Calculated properties

We ran r2SCAN meta-GGA on the (0001) lutetium oxyfluoride surface in R-3m (thickness t = 6.2 Å) and found that its surface energy γ is 1.2 J m⁻².
When the (11-20) Al3NPAs surface in P3m1 (thickness t = 3.7 Å) is calculated with DFT (PBE) (remark: doubtful: it includes the strain energy of another functional's geometry), the surface energy γ is 0.3 J m⁻².
We ran DFT (PBEsol) on the (001) surface plane of barium lanthanum hafnium oxide (BaLa2HfO6) in P2_1/c (thickness t = 17.4 Å) and found that its surface energy γ is 1.0 J m⁻².
We ran DFT-LDA on the (10-10) surface plane of cobalt nickel silicide (Co2NiSi6) in P-3m1 (thickness t = 6.5 Å) (remark: doubtful: it includes the strain energy of another functional's geometry) and found that its surface energy γ is 2.2 J m⁻².
When the (11-20) surface of TiMoN2 in P63/mmc (4.3 Å film) is calculated with PET-OMAD-S (machine-learned potential), the surface energy γ is 2.5 J m⁻².
When the (010) surface of In2GaPAs2 in Cm (8.3 Å film) is calculated with DFT (PBEsol), the surface energy γ is 0.6 J m⁻².
We ran PET-OMAD-S (machine-learned potential) on the (11-20) SrLi4CTe surface in R3m (thickness t = 10.6 Å) (remark: doubtful: the cells may differ in a second way, such as a distortion that only some of them made, so their differences needn't come from the stated change) and found that its surface energy γ is 0.3 J m⁻².
When the (100) gallium antimonide surface in I-4m2 (thickness t = 16.3 Å) is calculated with r²SCAN+D3(BJ) (remark: doubtful: it includes the strain energy of another functional's geometry), the surface energy γ is 0.6 J m⁻².
When the (110) B2 RuTi surface in Pm-3m (thickness t = 8.6 Å) is calculated with PET-OMAD-S (machine-learned potential), the surface energy γ is 2.6 J m⁻².
When the (100) surface plane of Pd-Ni compound Pd2Ni3 in C2/m (thickness t = 3.7 Å) is calculated with DFT (PBEsol), the surface energy γ is 2.2 J m⁻².
We ran DFT-LDA on the (110) surface plane of Fe-Ru compound FeRu in P4/mmm (thickness t = 3.6 Å) (remark: doubtful: it includes the strain energy of another functional's geometry) and found that its surface energy γ is 3.5 J m⁻².
When the (11-20) WC-type niobium nitride surface (thickness t = 4.4 Å) is calculated with DFT (PBE) (remark: doubtful: it includes the strain energy of another functional's geometry), the surface energy γ is 3.0 J m⁻².
When the (110) chalcopyrite silver gallium sulfide surface in I-42d (thickness t = 12.0 Å) is calculated with PET-OMAD-S+D3(BJ) (machine-learned potential), the surface energy γ is 0.7 J m⁻².
We ran PET-OMat-S (machine-learned potential) on the (110) surface plane of hafnium niobium carbide (Hf4NbC5) in I4/mmm (thickness t = 4.6 Å) and found that its surface energy γ is 1.7 J m⁻².
When the (010) ordered PdGe0.5Si0.5 surface in P2_1/m (thickness t = 3.5 Å) is calculated with DFT (PBE) (remark: doubtful: it includes the strain energy of another functional's geometry), the surface energy γ is 1.1 J m⁻².
We ran DFT (PBE) on the (11-20) CuAlNCl surface in P3m1 (thickness t = 8.1 Å) and found that its surface energy γ is 0.8 J m⁻².